{"compound": "non-crystalline C65B18N17 (2.440 g/cm3)", "method": "r²SCAN+rVV10", "remark": "a learned potential made the glass", "elastic modulus (E) [GPa]": 287, "average atomic coordination": 3.12, "average nearest-neighbor bond length [Å]": 1.457, "formation energy E_f [eV/atom]": 0.139, "hydrostatic pressure [GPa]": 4.3}
{"compound": "amorphous B47N41H12 at 2.816 g/cm³", "method": "r²SCAN+rVV10", "remark": "a learned potential made the glass", "elastic modulus (E) [GPa]": 420}
{"compound": "non-crystalline C50Si50 (2.539 g/cm3)", "method": "r²SCAN+rVV10", "remark": "a learned potential made the glass", "elastic modulus (E) [GPa]": 234, "average nearest-neighbor bond length [Å]": 1.940, "formation energy E_f [eV/atom]": 0.244, "hydrostatic pressure [GPa]": -13}
{"compound": "non-crystalline C78Si17N5 (2.451 g/cm3)", "method": "r²SCAN+rVV10", "remark": "a learned potential made the glass", "elastic modulus (E) [GPa]": 232, "average atomic coordination": 3.29, "average nearest-neighbor bond length [Å]": 1.619, "formation energy E_f [eV/atom]": 0.461, "hydrostatic pressure [GPa]": 0.042}
{"compound": "non-crystalline C95B5 (3.056 g/cm3)", "method": "r²SCAN+rVV10", "remark": "a learned potential made the glass", "elastic modulus (E) [GPa]": 691, "average atomic coordination": 3.77, "average nearest-neighbor bond length [Å]": 1.538, "formation energy E_f [eV/atom]": 0.588, "hydrostatic pressure [GPa]": 5.5}
{"compound": "non-crystalline B61H31N8 (1.175 g/cm3)", "method": "r²SCAN+rVV10", "remark": "a learned potential made the glass", "elastic modulus (E) [GPa]": 36.4, "average atomic coordination": 5.32, "average nearest-neighbor bond length [Å]": 1.747, "formation energy E_f [eV/atom]": -0.0697, "hydrostatic pressure [GPa]": -0.64}
{"compound": "non-crystalline C63H22Si9N6 (2.760 g/cm3)", "method": "r²SCAN+rVV10", "remark": "a learned potential made the glass", "elastic modulus (E) [GPa]": 354, "average atomic coordination": 3.60, "average nearest-neighbor bond length [Å]": 1.580, "formation energy E_f [eV/atom]": 0.264, "hydrostatic pressure [GPa]": 18}
{"compound": "non-crystalline C75B20Si5 (2.945 g/cm3)", "method": "r²SCAN+rVV10", "remark": "a learned potential made the glass", "elastic modulus (E) [GPa]": 507, "average atomic coordination": 3.86, "average nearest-neighbor bond length [Å]": 1.603, "formation energy E_f [eV/atom]": 0.518, "hydrostatic pressure [GPa]": 9.0}
{"compound": "non-crystalline H35Si35C30 (2.378 g/cm3)", "method": "r²SCAN+rVV10", "remark": "a learned potential made the glass", "elastic modulus (E) [GPa]": 171, "average nearest-neighbor bond length [Å]": 1.897, "formation energy E_f [eV/atom]": 0.0498, "hydrostatic pressure [GPa]": 1.6}
{"compound": "amorphous C at 2.484 g/cm³", "method": "r²SCAN+rVV10", "remark": "a learned potential made the glass", "elastic modulus (E) [GPa]": 355, "average atomic coordination": 3.17, "average nearest-neighbor bond length [Å]": 1.449, "formation energy E_f [eV/atom]": 0.602, "hydrostatic pressure [GPa]": 3.5}
{"compound": "non-crystalline N55Si30B15 (2.791 g/cm3)", "method": "r²SCAN+rVV10", "remark": "a learned potential made the glass", "elastic modulus (E) [GPa]": 248, "average nearest-neighbor bond length [Å]": 1.677, "formation energy E_f [eV/atom]": -1.05, "hydrostatic pressure [GPa]": -4.7}
{"compound": "amorphous Si33H30N27O10 at 2.539 g/cm³", "method": "r²SCAN+rVV10", "remark": "a learned potential made the glass", "elastic modulus (E) [GPa]": 121, "average nearest-neighbor bond length [Å]": 1.722, "formation energy E_f [eV/atom]": -0.949, "hydrostatic pressure [GPa]": 5.6}
{"compound": "non-crystalline H45B27N23C5 (1.897 g/cm3)", "method": "r²SCAN+rVV10", "remark": "a learned potential made the glass", "elastic modulus (E) [GPa]": 117, "average atomic coordination": 3.61, "average nearest-neighbor bond length [Å]": 1.513, "formation energy E_f [eV/atom]": -0.458, "hydrostatic pressure [GPa]": 10}
{"compound": "non-crystalline C45Si30B20N5 (2.765 g/cm3)", "method": "r²SCAN+rVV10", "remark": "a learned potential made the glass", "elastic modulus (E) [GPa]": 310, "average nearest-neighbor bond length [Å]": 1.790, "formation energy E_f [eV/atom]": 0.0702, "hydrostatic pressure [GPa]": -4.0}
{"compound": "non-crystalline C72Si28 (2.599 g/cm3)", "method": "r²SCAN+rVV10", "remark": "a learned potential made the glass", "elastic modulus (E) [GPa]": 245, "average atomic coordination": 3.53, "average nearest-neighbor bond length [Å]": 1.745, "formation energy E_f [eV/atom]": 0.520, "hydrostatic pressure [GPa]": -0.93}
{"compound": "non-crystalline C89H6B5 (2.377 g/cm3)", "method": "r²SCAN+rVV10", "remark": "a learned potential made the glass", "elastic modulus (E) [GPa]": 323, "average atomic coordination": 3.22, "average nearest-neighbor bond length [Å]": 1.475, "formation energy E_f [eV/atom]": 0.532, "hydrostatic pressure [GPa]": -0.38}